Simulation summary

With r²SCAN+rVV10, we obtain for tetragonal (P42/nmc) Hf0.75Zr0.25O2 with Si on 3.12% of the cation sites (stress-free, one quasi-random Hf23Zr8SiO64 cell) (remark: the tetragonal cell is distorted, and is tetragonal only on average) a CN_eff(Si) of 4.0, a mean bond distance of Si to its bonded neighbours of 1.665 angstrom, a CN_eff(Hf) of 6.5, a mean bond distance of Hf to its bonded neighbours of 2.125 angstrom, a CN_eff(Zr) of 6.6 and a mean bond distance of Zr to its bonded neighbours of 2.150 angstrom.